{"compound": "IrCu2Zn6", "space_group": "P-3m1", "method": "r²SCAN", "mean Bader charge (Ir) [e]": -1.02, "mean Bader charge (Cu) [e]": -0.03, "mean Bader charge (Zn) [e]": 0.18}